Calculated properties

crystal, symmetry, case, functional, result, lab value
zinc-blende ZnS, F-43m, -2.4% biaxial strain in the (001) plane, DFT (r2SCAN), hole mass (harmonic mean over directions) 0.394 m_e, "unstrained ZnS (zincblende, F-43m): hole mass 0.59 m_e (300 K)"
Ru2Rh, C2/c, -, DFT (PBE), volume 14 Å³/atom, -